First-principles data

[r2SCAN] amorphous In-Ga-Zn-O (In:Ga:Zn = 2:1:2), In atom (bonded to 5 O; 2.71 Å from the defect) at interstitial H (charge +1; as a hydroxyl; nearest metals In at 2.6 Å, In at 2.7 Å, Ga at 2.7 Å, In at 2.8 Å and In at 3.0 Å) (remark: such values missed their lab check, which had only other elements; a learned potential made the glass; the sign means little, as η is near 1): quadrupole coupling constant C_Q of ¹¹⁵In = 165 MHz, quadrupolar asymmetry = 0.91
[LAK on r²SCAN geometries] amorphous In-Zn-O with In:Zn = 2:1, In atom (neighbours O at 2.09, 2.12, 2.15, 2.21 and 2.28 Å; nearest metal Zn at 3.25 Å; 2.61 Å from the defect) at interstitial H (charge +1; as a hydroxyl; nearest metals In at 2.6 Å, In at 2.6 Å, In at 2.6 Å, In at 2.7 Å and Zn at 2.8 Å) (remark: such values missed their lab check, which had only other elements; a learned potential made the glass; includes a lasting rearrangement of the glass): quadrupole coupling constant C_Q of ¹¹⁵In = 141 MHz, quadrupolar asymmetry = 0.49
[r2SCAN] amorphous In-Ga-Zn-O (In:Ga:Zn = 2:1:1), In atom (bonded to 5 O; to 6 O without the defect; 2.13 Å from the defect) at an O vacancy with one H 2.6 Å away (charge -1; as H on metal; the missing O was bonded to 2 In and 2 Zn; the metals nearest to the vacant site are Zn at 1.6 Å, In at 1.9 Å, In at 2.1 Å, Zn at 2.5 Å and Zn at 3.5 Å) (remark: such values missed their lab check, which had only other elements; a learned potential made the glass; metals trap two of the electrons, and in HSE06 such forms are almost never as stable as charge +1): quadrupole coupling constant C_Q of ¹¹⁵In = -133 MHz, quadrupolar asymmetry = 0.29
[LAK on r²SCAN geometries] amorphous In-Ga-O with In:Ga = 3:1, In atom (with a share of the trapped electrons; neighbours O at 2.18, 2.23, 2.25, 2.26 and 2.34 Å; nearest metal In at 2.78 Å; 1.97 Å from the defect) at an O vacancy with one H 2.3 Å away (charge -1; as H on metal; the missing O was bonded to 3 In; the metals nearest to the vacant site are In at 1.3 Å, In at 2.0 Å, In at 2.5 Å, In at 3.7 Å and In at 3.8 Å) (remark: such values missed their lab check, which had only other elements; a learned potential made the glass; the structure isn't a minimum in HSE06; it may ionize in a larger cell; metals trap two of the electrons, and in HSE06 such forms are almost never as stable as charge +1): quadrupole coupling constant C_Q of ¹¹⁵In = -196 MHz, quadrupolar asymmetry = 0.72
[r2SCAN] amorphous In-Ga-O with In:Ga = 2:1, In atom (bonded to 6 O; to 5 O without the defect; 2.07 Å from the defect) at an O vacancy (charge +2; the missing O was bonded to 3 In and 1 Ga; nearest metals Ga at 1.8 Å, In at 2.1 Å, In at 2.1 Å, In at 2.6 Å and Ga at 3.8 Å) (remark: such values missed their lab check, which had only other elements; a learned potential made the glass; includes a lasting rearrangement of the glass): quadrupole coupling constant C_Q of ¹¹⁵In = -176 MHz, quadrupolar asymmetry = 0.65
[LAK on r²SCAN geometries] non-crystalline InGaZnO4 formed by cooling at 3 kelvin per picosecond, In atom (bonded to 5 O; 3.81 Å from the defect) at interstitial H (charge -1; as H on metal; nearest metals Zn at 1.6 Å, Ga at 1.7 Å, Zn at 3.0 Å, Ga at 3.2 Å and In at 3.3 Å) (remark: such values missed their lab check, which had only other elements; a learned potential made the glass; usually not the lowest form at this charge): quadrupole coupling constant C_Q of ¹¹⁵In = -250 MHz
[LAK on r²SCAN geometries] amorphous In-Ga-Zn-O (In:Ga:Zn = 3:2:1), In atom (neighbours O at 2.11, 2.16, 2.17, 2.23, 2.39 and 2.41 Å; nearest metal Ga at 3.06 Å; 3.08 Å from the defect) at interstitial H (charge +1; as a hydroxyl; nearest metals Ga at 2.5 Å, In at 2.6 Å, In at 2.8 Å, In at 3.1 Å and In at 3.3 Å) (remark: such values missed their lab check, which had only other elements; a learned potential made the glass): quadrupole coupling constant C_Q of ¹¹⁵In = 298 MHz, quadrupolar asymmetry = 0.54
[HSE06 on r²SCAN geometries] amorphous In-Ga-O with In:Ga = 1:5, In atom (bonded to 5 O and 1 H; to 5 O without the defect; 1.99 Å from the defect) at an O vacancy holding two H (charge 0; as two H on metals; the missing O was bonded to 1 In and 2 Ga; nearest metals Ga at 2.0 Å, In at 2.0 Å, Ga at 2.4 Å, Ga at 3.0 Å and Ga at 3.2 Å) (remark: such values missed their lab check, which had only other elements; a learned potential made the glass): quadrupole coupling constant C_Q of ¹¹⁵In = 192 MHz